Task: estimate the r2SCAN with HSE06 band edges + a hydrogenic model with r2SCAN's band mass result for the Mg_i defect in alpha-gallia (under the most favourable growth conditions for the dopant, Δμ_Mg = -3.07 eV relative to the elemental phase) (remark: a lower state may be missing; not checked against measurements).
Answer: defect formation energy of the +1 charge state for EF at the valence band edge 0.75 eV and defect formation energy of the 0 charge state for EF at the valence band edge 5.37 eV

Task: estimate the PBEsol on HSE06 geometries result for the C_i defect in cubic diamond (carbon) (charge +1, spin 1/2, about D2 symmetry, nucleus: C with 4 C at 1.50 to 1.55 Å, 3.53 Å from the atom with the most spin, mean of 4 alike).
Answer: A_iso(¹³C) 10.1 MHz, anisotropic ¹³C HFC A_aniso (A∥ = A_iso + 2A_aniso) 1.16 MHz and net unpaired spin inside the atomic Voronoi polyhedron 0.009 electrons